Q: What does r²SCAN give for Sc4RuCu2Al in R-3m?
A: The B_0 is 102 GPa.

Task: estimate the r²SCAN result for MoNiPt2 in Pmmm.
Answer: N_4d(E_F) of Mo in states/(eV·Mo atom) 0.99, N_3d(E_F) of Ni in states/(eV·Ni atom) 0.93 and N_5d(E_F) of Pt in states/(eV·Pt atom) 0.38

Q: What does r²SCAN give for O6SbSn2 in P42/mnm?
A: The N_5s(E_F) of Sn in states/(eV·Sn atom) is 0.044, the N_5p(E_F) of Sn in states/(eV·Sn atom) is 0.048, the N_5s(E_F) of Sb in states/(eV·Sb atom) is 0.76, the N_5p(E_F) of Sb in states/(eV·Sb atom) is 0.013 and the N_2p(E_F) of O in states/(eV·O atom) is 0.16.

Q: What does r²SCAN give for RbFe2Br8 in C2/m?
A: The ⟨μ_spin(Fe)⟩ including induced moments is 4.46 Bohr magnetons.

Task: estimate the r2SCAN+rVV10 result for LiLa2Te4 in P21/m.
Answer: mean Bader atomic volume of lithium 3.5 Å^3, mean Bader atomic volume of lanthanum 23.4 Å^3 and mean Bader atomic volume of tellurium 41.2 Å^3

Q: What does r²SCAN give for Sc2Pd2Si3 in Cmcm?
A: The imaginary part of the interband dielectric function at 3 eV is 13 and the imaginary part of the interband dielectric function at 5 eV is 9.2.

Task: estimate the r2SCAN+rVV10 result for Ba2IrPdN in P4/mmm.
Answer: Fermi-level density of states g(E_F) in the presence of SOC 0.48 per eV per atom

Q: What does r²SCAN give for Ag3TeSe in R32?
A: The Se 4p orbital occupancy per atom is 4.8 and the DOS-weighted average of E − E_F over occupied Se 4p states is -2.81 eV.

Task: estimate the r²SCAN result for lanthanum scandium silver oxide (La2ScAgO) in P4/mmm.
Answer: first-neighbor distance r(Sc–O) 2.09 Å, first-neighbor distance r(La–O) 2.64 Å and first-neighbor distance r(La–Ag) 3.36 Å

Task: estimate the r2SCAN+rVV10 result for AgKPo in P4/nmm.
Answer: main component V_zz of the EFG tensor at K 0.39 ×10²¹ V/m², η of the EFG at K 0.00, abs(C_Q) for K 0.567 MHz, highest-frequency K NQR line 0.283 MHz, main component V_zz of the EFG tensor at Ag 0.20 ×10²¹ V/m² and η of the EFG at Ag 0.00

Q: What does r2SCAN+rVV10 give for NdTe in Fm-3m?
A: The mean Bader atomic volume of neodymium is 22.4 Å^3 and the mean Bader atomic volume of tellurium is 41.0 Å^3.

Task: estimate the r²SCAN result for apatite-type Ba10O24P6S.
Answer: slope of E_g versus pressure 11.1 meV/GPa, computed hydrostatic deformation potential of the gap (dE_g/dlnV) -0.73 eV, computed volume deformation potential of the minimum direct band gap -0.73 eV and bulk modulus 65.8 GPa